{"formula": "SiH4 adsorbed on GaN(0001), with H on three in four of the top Ga atoms", "case": "undissociated, 0.95 molecules/nm²", "xc": "r2SCAN+rVV10", "remark": "the slab has an unscreened polarization field", "shortest adsorbate–surface H–Ga distance [Å]": 1.88, "largest change in Si-H bond length on adsorption [Å]": 0.046}
{"formula": "clean GaAs(110) with adsorbed SiH4", "case": "undissociated, 0.74 molecules/nm²", "xc": "r2SCAN+rVV10", "shortest adsorbate–surface H–Ga distance [Å]": 2.10, "largest change in Si-H bond length on adsorption [Å]": 0.028}